Calculated properties

| Formula | Theory | Mo-Br bond length to the leaving ligand in the reactant [Å] | Total bond order to the leaving ligand (Wiberg-Mayer analysis) | k_rel (relaxed force constant) of the bond undergoing dissociation [N/m] | Bader charge of the leaving ligand in the reactant [e] | ΔE_elec for dissociation into unrelaxed fragments [kJ mol⁻¹] |
|---|---|---|---|---|---|---|
| gas-phase reaction Mo(NtBu)2Br2 → Mo(NtBu)2Br + Br | PBE0-D3(BJ) | 2.436 | 0.78 | 200 | -0.52 | 390 |